Simulation summary

In6P2As3Sb in Cm, monoclinic by GFN1-xTB (tight binding) => atomic volume 28.4 Å3/atom